First-principles data

[hybrid DFT (HSE06)] Al3BAs3Sb [No. 38], -2% [001] uniaxial strain: mean atomic volume = 21.6 Å³ per atom
[DFT (LDA)] Na3ClBr2 [No. 164]: calculated VBM–CBM gap = 3.81 eV
[hybrid DFT (HSE06)] CuReO4 [No. 110]: E_form = -1.30 eV/atom
[SCAN] LuCo [No. 166]: N(E) within ~0.2 eV of EF = 0.907 states/eV per atom, avg. Fermi velocity vF = 3.916 10⁵ m/s, DOS spin polarization near EF = -37.62 %, largest local spin magnetic moment μ_spin = 1.424 μ_B
[PET-OMat-S (machine-learned potential)] LaNi2B2C [No. 139]: mean atomic volume = 11.7 Å³ per atom
[DFT (r2SCAN)] FeRh2In3 [No. 123] (remark: not the ground state): incompressibility = 138 GPa
[HSEsol+SOC] CaAg6Sb2 [No. 123]: calculated VBM–CBM gap = 0.00 eV
[PET-MAD-S 1.6 (machine-learned potential)] TaPt7 [No. 225]: arithmetic mean of the Voigt and Reuss shear moduli = 97.79 GPa, modulus of elasticity (Hill average) = 257.9 GPa, stiffness matrix element C11 = 342.1 GPa, stiffness matrix element C12 = 184.7 GPa, stiffness matrix element C44 = 113.1 GPa, Poisson's ratio (Voigt–Reuss–Hill average) = 0.319
[r2SCAN+rVV10] Sn9C7 [P3m1]: N(E) within ~0.4 eV of EF = 0.257 states/eV per atom
[MACE-MPA-0 (machine-learned potential)] ZrGeSiN4 [No. 74]: E_form = -0.57 eV/atom
[DFT (PBEsol)] Mn2IrRu2PtAl2 [No. 115], keeping the Mn2IrCo2PtAl2 lattice: incompressibility = 300 GPa
[PET-OMat-S (machine-learned potential)] NbMnCoPt [No. 47]: mean atomic volume = 13.9 Å³ per atom
[RPA@r2SCAN] ZrN [No. 189]: E_form = -1.50 eV/atom [experiment: ZrN (Fm-3m): formation enthalpy -87 kcal/mol (298 K)]
[PET-OMat-S (machine-learned potential)] chalcopyrite CdGeAs2 [No. 122], under biaxial strain of -1.5% in the (110) plane: strain energy = 3.590 meV atom⁻¹, mean in-plane stress (negative in compression) = -1.478 GPa
[PBEsol+SOC] Nb2Fe3Ni [No. 166], moments aligned ↑↑↓: calculated VBM–CBM gap = 0.00 eV
[r2SCAN+rVV10] CrPt4CoP [No. 123], keeping the CrPt4PdP lattice: calculated VBM–CBM gap = 0.00 eV